We ran ωB97M-V/SMD//B3LYP-D4 on the intermediate in the aqueous cleavage of the Ti-O bond of Ti(OH)3-OTi(OH)3 (a cluster model of TiO2) by Cl⁻ (3 further explicit waters, etchant at 1 mol/L, a path on which the metal first binds the new group; at this point: with the bond whole and a new group other than water on the metal) and found that its Ti–Cl Wiberg index for the newly created bond is 0.53.